Calculated properties

Compound; Symmetry; Case; Method; Remark; Total magnetic moment per cell [μB]
RuIr3Co3; P6_3/m; neutral Va_Ir center, calculated in a cell of 28 atoms; PBEsol; doubtful; 13.5